{"formula": "In2PSb", "sg": "P3m1", "xc": "PET-OMAD-S (machine-learned potential)", "lowest zone-centre optic mode frequency (negative when imaginary) [cm^-1]": 37.03}
{"formula": "CoNiAs2", "sg": "P-3m1", "case": "(11-20) surface, 3.6 Å film", "xc": "DFT (PBEsol)", "N(E) within ~0.2 eV of EF [states/eV per atom]": 0.506}
{"formula": "InGaZnO₄ (11-20)", "sg": "No. 160", "case": "8.3 Å film", "xc": "revPBE+D3", "remark": "doubtful: it includes the strain energy of another functional's geometry", "surface energy γ [J m-2]": 1.39}
{"formula": "In₂GaAs₃ (100)", "sg": "No. 119", "case": "8.4 Å film", "xc": "DFT (PBEsol)", "surface energy γ [J m-2]": 0.57}